Simulation summary

compound & space group & case & functional & remark & result \\
\hline
Li6CS & P-6m2 & +3% biaxial strain in the (0001) plane & DFT-r2SCAN & - & density of electronic states g(E) within roughly 0.2 eV on either side of the Fermi level 0.079 states/eV per atom \\
Au1 Ir1 Mo6 & Pm$\bar{3}$ & +2% biaxial strain in the (110) plane & rev-vdW-DF2 & - & density of electronic states g(E) within roughly 0.2 eV on either side of the Fermi level 1.056 states/eV per atom \\
Cd3 S2 Se1 & P$\bar{3}$m1 & - & DFT (LDA) & - & density of electronic states g(E) within roughly 0.2 eV on either side of the Fermi level 0.196 states/eV per atom \\
Mn3Fe3GaBi & P-6m2 & -3% uniaxial strain along [0001], other dimensions held & AM05 & - & density of electronic states g(E) within roughly 0.2 eV on either side of the Fermi level 0.863 states/eV per atom; spin polarization near E$_{F}$ 16.89 %; max. atomic spin moment m$_{s}$ 2.049 μB \\
In1 Pb4 Te5 & I4/mmm & -3% uniaxial strain along [100], other dimensions held & DFT-r2SCAN & doubtful: the k-mesh, or the interpolation on it, may be too coarse & density of electronic states g(E) within roughly 0.2 eV on either side of the Fermi level 0.132 states/eV per atom \\
Ni5 Si1 Zn4 & P4/mmm & - & WC & - & density of electronic states g(E) within roughly 0.2 eV on either side of the Fermi level 0.386 states/eV per atom \\
Ge1 Pt6 Si2 & P$\bar{6}$ & -1% uniaxial strain along [0001] & DFT-r2SCAN & - & density of electronic states g(E) within roughly 0.2 eV on either side of the Fermi level 0.192 states/eV per atom; strain energy 0.439 meV per atom; uniaxial stress σ (positive in tension) -1.015 GPa \\
N3 W4 & I4/mmm & - & DFT-PBE & - & density of electronic states g(E) within roughly 0.2 eV on either side of the Fermi level 0.670 states/eV per atom \\